Calculated properties

diamond-cubic germanium, pair made of aluminum at a substitutional site and nitrogen at a substitutional site, at the measured lattice, charge -2, atom: Ge with 1 N at 1.91 Å and 3 Ge at 2.44 to 2.55 Å, 1.9 Å from the defect / HSE06 ΔSCF on r2SCAN geometries (remark: such values missed their lab check; one k-point can split like atoms by about 0.3 eV) / binding-energy shift of the Ge 2p photoemission peak from its position in the defect-free material 0.08 eV
Be-doped wurtzite Zn0.67Mg0.33O with Be on 8.33% of cation sites, relaxed lattice parameters and positions (zero stress), one Zn28Mg16Be4O48 SQS, no configurational averaging / DFT (PBEsol) (remark: the same calculation in r2SCAN+rVV10 missed its lab check) / ordinary component of the high-frequency dielectric tensor, E ⊥ c 3.95 / high-frequency dielectric constant parallel to the c axis 4.03
[Hf(C2H3O2)(OH)4(H2O)]⁻(aq), octahedral, singlet, ligand bound by 1 carboxyl O; ligand, in any protonation state: acetate / ωB97M-V/SMD//B3LYP-D4 with no outer waters / orbital energy of the HOMO -10.214 eV / lowest virtual orbital energy εL (possibly a diffuse state) 0.800 eV / Gibbs energy of solvation in a continuum solvent -308.9 kJ mol⁻¹ / electric dipole moment μ (centre-of-mass origin) 6.31 D
alpha-Al2O3 in R-3c, interstitial H, charge +1, C1 symmetry, local vibrational mode: the 2nd highest of 3, a bend or wag of H across its bond to O / HSE06 at r2SCAN's lattice / harmonic wavenumber 1309 cm⁻¹
bare Mo(110) as against amorphous SiO2 with 4.1 × 10¹⁴ OH/cm², initial uptake of MoOCl4 after the inhibitor 3-hexyne (100 Pa; a layer with a one-molecule gap in each cell wherever it stays), precursor supplied at 10 Pa / transition-state theory on optB88-vdW//r2SCAN+rVV10 (no better than guessing on published processes) (remark: r2SCAN+rVV10 missed its lab check on sticking probabilities; first steps on ideal surfaces, not a film's selectivity; one patch of a glass that a learned potential made; the slab has a lower form; this approach missed its lab check on selectivity; uptake on Mo(110) may be too high) / log10 of the ratio of the uptake rate on Mo(110) to that on SiO2 at 250 °C 1.1 / log10 of the ratio of the uptake rate on Mo(110) to that on SiO2 at 400 °C 1.9 / log10 of the ratio of the uptake rate on Mo(110) to that on SiO2 at 550 °C 2.4
antipolar orthorhombic (Pbca) HfO2 with Gd on 6.25% of the cation sites and Ta on 6.25% of the cation sites, stress-free, one quasi-random Hf28Gd2Ta2O64 cell / DFT-LDA (remark: not checked against measurements) / total energy difference with respect to the polar Pca2_1 polymorph -18.3 meV per formula unit
isolated system of one neutral molybdenum atom and one neutral osmium atom, most stable electronic state found within the spin-unrestricted approach / scalar-relativistic r2SCAN / N↑ − N↓ at 1.1 Å separation 2 / N↑ − N↓ at 1.3 Å separation 2 / N↑ − N↓ at 1.4 Å separation 2 / N↑ − N↓ at 1.5 Å separation 2 / N↑ − N↓ at 1.6 Å separation 2 / N↑ − N↓ at 1.8 Å separation 2
gas-phase reaction LaCp2(OEt) → LaCp2 + OEt / a collision-limit estimate on ωB97M(2)//PBE0-D3(BJ) (remark: not checked against measurements) / upper bound on log10(k∞/s⁻¹) at 200 °C -33.8 / upper bound on log10(k∞/s⁻¹) at 300 °C -24.7 / upper bound on log10(k∞/s⁻¹) at 400 °C -18.3